DFT results

Calculations on a Si vacancy near the interface of pseudomorphic Ge on Si(001) (2.1 Å into the Si from interface 1, at a site bonded to 4 Si) with HSE06 hybrid DFT (remark: one site in one model; shallow levels aren't counted; the defect moves or rebonds away from this site; a nearby site is lower) yield a stable charge with the Fermi level at the VBM of Ge of -1 e and a stable charge with the Fermi level at the CBM of Ge of -2 e.